Calculated properties

| formula | space group | case | method | shortest I-Os interatomic distance [angstrom] | shortest I-Al interatomic distance [angstrom] | I offset from the closest perfect-lattice Al position (a vacancy) [angstrom] |
|---|---|---|---|---|---|---|
| OsAl | Pm-3m | I trapped at a vacancy of Al, I next to 8 Os and 6 Al | r2SCAN meta-GGA | 2.60 | 3.10 | 0.00 |